Calculated properties

HISS run on NbAg3S2TeSe [Cm, #8], -1% biaxial strain in the (001) plane finished: computed smallest direct gap = 2.752 eV
HSE06 run on In4HgSb4Se [R3m, #160] finished: volume = 34.1 Å³/atom
rVV10 run on Sn3TiTe7S [Pm, #6] finished: mean distance from S to its 3 nearest neighbours = 2.600 Å, mean distance from Te to its 3 nearest neighbours = 3.003 Å
HSE06 run on AlNaSe2 [C2/c, #15], -0.8% biaxial strain in the (001) plane finished: computed smallest direct gap = 3.580 eV
LDA run on ZrNiCuAl [F-43m] (remark: without LO-TO splitting) finished: highest zone-center phonon = 283 cm-1
CAM-B3LYP run on Mg5SSe4 [I4/mmm, #139] (remark: doubtful: the k-mesh, or the interpolation on it, may be too coarse) finished: computed smallest direct gap = 6.390 eV
r²SCAN run on EuC2 [I4/mmm, #139], +3% biaxial strain in the (001) plane (remark: doubtful: the average over energy may be far from the value at the Fermi level itself, and can even change the other way) finished: density of states within about 0.2 eV of the Fermi level = 1.693 states/eV per atom, mean Fermi velocity = 0.670 10⁵ m/s, spin polarisation near the Fermi level = 94.34 %
r²SCAN run on CoKS2 [R3m, #160] finished: hole mass (harmonic mean over directions) = 2.487 m_e
r²SCAN run on Au2ZnAsS4 [I-42m] finished: volume = 21.9 Å³/atom
MGGAC run on Zn4Mg2Se5Te [P3m1, #156] finished: hole mass (harmonic mean over directions) = 0.401 m_e
r²SCAN run on VTa3CN3 [P3m1], on the lattice of VW3CN3 finished: resistivity at 300 K = 27.1 μΩ cm
BEEF-vdW run on SnGaAg [Fmmm, #69] finished: density of states within about 0.2 eV of the Fermi level = 0.418 states/eV per atom
PBEsol run on Li2KCsSe2 [P4mm, #99] finished: static dielectric constant = 8.8
PBEsol run on wurtzite BN, -0.5% biaxial strain in the (11-20) plane finished: energy relative to the unstrained cell = 1.064 meV/atom, mean in-plane stress, positive in tension = -5.316 GPa
TPSS run on Pt2TaMg [P4/mmm, #123] finished: volume = 16.0 Å³/atom
LDA run on VWCN [Pmn21] (remark: doubtful: it includes the strain energy of another functional's geometry) finished: formation energy = -0.81 eV/atom